Calculated properties

Q: What does MS-PBEl give for Ag_Ta in tetragonal ditantalum silicide (I4/mcm, #140) (1-in-16 replacement) (remark: doubtful: it includes the strain energy of another functional's geometry)?
A: The substitution energy E_sub is 2.01 eV.

Q: What does GGA-PBEsol give for Zn substituting for Cr in CrSbSe3 (Pnma) (1 in 8)?
A: The substitution energy E_sub is 0.58 eV.

Q: What does BEEF-vdW give for Pb_Al (next to 4 Co and 4 Fe) in tetragonal Fe3CoAl4 (P4/mmm, #123) (1-in-16 replacement) (remark: doubtful: it includes the strain energy of another functional's geometry)?
A: The substitution energy E_sub is 3.50 eV.

Q: What does PET-MAD-S 1.6 (machine-learned potential) give for Ge_In (site 2 of 3) in tetragonal Ag2In5 (I4/mmm, #139) (1-in-25 replacement)?
A: The substitution energy E_sub is 0.55 eV.